Calculated properties

When AgMg3Se4 (Pm-3m) is calculated with r2SCAN+rVV10, the density is 5.08 g/cm³, the energy above competing phases is 14 meV/atom, the cohesive energy is 3.55 eV/atom and the states at Fermi level is 0.16 per eV per atom.
Measurements on BN (phase not stated) find a density of 2.25 g/cm³ (ceramic, 0 to 5% porosity) and a cohesive energy of 314.6 kcal/mol. We ran r2SCAN+rVV10 on boron nitride (Fmm2) and found that its density is 2.31 g/cm³, its energy above competing phases is -1246 meV/atom and its cohesive energy is 6.93 eV/atom.
When ScZnIn (P-62m) is calculated with r2SCAN, the density is 6.20 g/cm³, the energy above competing phases is 68 meV/atom and the states at Fermi level is 0.17 per eV per atom.
In the lab, MgIn2S4 (Fd-3m) shows a density of 4.132 g/cm³ (spinel, X-ray density). When normal spinel magnesium thioindate is calculated with r2SCAN, the density is 4.03 g/cm³, the energy above competing phases is -10 meV/atom and the cohesive energy is 3.66 eV/atom.
When Ga2Hf5N3 (R-3m) is calculated with r2SCAN, the density is 12.23 g/cm³, the energy above competing phases is 48 meV/atom, the cohesive energy is 6.58 eV/atom and the states at Fermi level is 0.30 per eV per atom.
We ran r2SCAN+rVV10 on Zn2SeS (P-4m2) and found that its density is 4.82 g/cm³, its energy above competing phases is 10 meV/atom and its cohesive energy is 3.18 eV/atom.
We ran r2SCAN on ErMgTl (P-62m) and found that its density is 8.92 g/cm³, its energy above competing phases is -116 meV/atom and its states at Fermi level is 0.11 per eV per atom.
We ran r2SCAN on La3Mg7Sn4 (C2/m) and found that its density is 4.81 g/cm³, its energy above competing phases is 11 meV/atom, its cohesive energy is 3.14 eV/atom and its states at Fermi level is 0.29 per eV per atom.
We ran r2SCAN on PrAu2In4 (Pnma) and found that its density is 10.16 g/cm³, its energy above competing phases is 8 meV/atom and its states at Fermi level is 0.28 per eV per atom.
We ran r2SCAN on CaPdGe2 (Cmcm) and found that its density is 6.00 g/cm³, its energy above competing phases is 33 meV/atom, its cohesive energy is 4.13 eV/atom and its states at Fermi level is 0.35 per eV per atom.
Experimentally, Sr2Sn (Pnma) has a density of 4.29 g/cm³ (NiSiTi type, X-ray diffraction). When Sr2Sn (Pnma) is calculated with r2SCAN, the density is 4.25 g/cm³, the energy above competing phases is -65 meV/atom and the cohesive energy is 3.02 eV/atom.
When AgCd5 (Cm) is calculated with r2SCAN, the density is 9.13 g/cm³, the energy above competing phases is 10 meV/atom and the states at Fermi level is 0.21 per eV per atom.